Q: What does r2SCAN+rVV10 give for CsGdCdTe3 (space group Cmcm)?
A: The bulk modulus is 21 GPa.